First-principles data

## Mg₂Zn₃CdS₂Se₄ (space group P1)
PET-OMat-S (machine-learned potential) results
remark: without LO-TO splitting
maximum zone-center phonon frequency (no LO-TO splitting): 333 cm⁻¹

## ordered GaP₀.₄As₀.₄Sb₀.₂ (space group Imm2)
DFT-r2SCAN results
remark: without LO-TO splitting
maximum zone-center phonon frequency (no LO-TO splitting): 354 cm⁻¹

## HfLu₂Au (space group P4/mmm)
DFT-r2SCAN results
remark: without LO-TO splitting
maximum zone-center phonon frequency (no LO-TO splitting): 110 cm⁻¹

## Hg₃Pb₂Se₅ (space group R3m)
optPBE-vdW results
remark: without LO-TO splitting
maximum zone-center phonon frequency (no LO-TO splitting): 159 cm⁻¹

## orthorhombic SnSe (space group Pnma), uniaxially strained by +1.6% along [100], zero transverse strain
DFT (LDA) results
remark: without LO-TO splitting
maximum zone-center phonon frequency (no LO-TO splitting): 180 cm⁻¹

## Sc₂GeS (space group R3̄m)
PET-OMAD-S (machine-learned potential) results
remark: without LO-TO splitting
maximum zone-center phonon frequency (no LO-TO splitting): 307 cm⁻¹

## Lu₂GeMoO₈ (space group I4̄)
PET-MAD-S 1.6 (machine-learned potential) results
remark: without LO-TO splitting
maximum zone-center phonon frequency (no LO-TO splitting): 852 cm⁻¹

## Hf2Nb2CN2 (space group Imm2)
MACE-MPA-0 (machine-learned potential) results
remark: without LO-TO splitting
maximum zone-center phonon frequency (no LO-TO splitting): 562 cm⁻¹

## CaZnGa (space group P6₃/mmc), pressurized to 0.5 GPa
SevenNet-l3i5 (machine-learned potential) results
remark: without LO-TO splitting
maximum zone-center phonon frequency (no LO-TO splitting): 185 cm⁻¹

## CoPdCu₂In (space group P3m1)
DFT-PBEsol results
remark: not the ground state; without LO-TO splitting
maximum zone-center phonon frequency (no LO-TO splitting): 266 cm⁻¹

## SnBrI₃ (space group P2₁), pressurized to 4 GPa
HSE06+D3(BJ) results
remark: doubtful; without LO-TO splitting
maximum zone-center phonon frequency (no LO-TO splitting): 277 cm⁻¹

## Mo₂P₃ (space group P6̄m2), biaxial ε_∥ = +1.5%, (0001) plane
DFT-PBEsol results
remark: without LO-TO splitting
maximum zone-center phonon frequency (no LO-TO splitting): 558 cm⁻¹

## PtCuAgSb (space group F4̄3m)
SevenNet-0 (machine-learned potential) results
remark: without LO-TO splitting
maximum zone-center phonon frequency (no LO-TO splitting): 120 cm⁻¹

## InSnSb (space group P3m1), uniaxially strained by +1.5% along [0001], zero transverse strain
SevenNet-0 (machine-learned potential) results
remark: without LO-TO splitting
maximum zone-center phonon frequency (no LO-TO splitting): 102 cm⁻¹

## ZrSSe (space group P2₁/m), biaxial ε_∥ = +0.75%, (100) plane
HSE06+D3 results
remark: without LO-TO splitting
maximum zone-center phonon frequency (no LO-TO splitting): 316 cm⁻¹

## V2Ru (space group I4/mmm)
DFT (LDA) results
remark: without LO-TO splitting
maximum zone-center phonon frequency (no LO-TO splitting): 357 cm⁻¹